Simulation summary

ωB97M-V//r2SCAN+rVV10 run on SiH3(NMe2) adsorbed on amorphous SiO2 with 4.1 F per nm², coverage 0.69 per nm², intact (remark: not checked against measurements; one small patch, and a learned potential made the glass; the surface is metastable, as it has a lower form) finished: electronic adsorption energy ΔE_ads, exothermic negative = -0.60 eV
r2SCAN+rVV10 run on SiPh(OMe)3 adsorbed on Si(100)-(2×1), with one OH and one H on each dimer, and every OH on the same side of the row, coverage 0.42 per nm², intact (remark: not checked against measurements) finished: electronic adsorption energy ΔE_ads, exothermic negative = -0.91 eV
rev-vdW-DF2//r2SCAN+rVV10 run on In(acac)3 precursor on hydroxylated α-Al2O3(0001) (bridging OH density 15.3 per nm²), coverage 0.73 per nm², intact (remark: not checked against measurements) finished: electronic adsorption energy ΔE_ads, exothermic negative = -1.63 eV
RPA@PBEsol//r2SCAN+rVV10 run on ZrCl4 adsorbed on the amorphous HfO2 surface carrying 6.7 OH per square nanometre, coverage 0.84 per nm², intact (remark: not checked against measurements; one small patch, and a learned potential made the glass; a bond of the surface opens) finished: electronic adsorption energy ΔE_ads, exothermic negative = -2.55 eV